DFT results

With r²SCAN, we obtain for RbGeI3 [Pm-3m] a calculated smallest direct gap of 0.566 eV. With GGA-PBE, we obtain for PbSi5Ge6 [C2] a calculated smallest direct gap of 0.416 eV.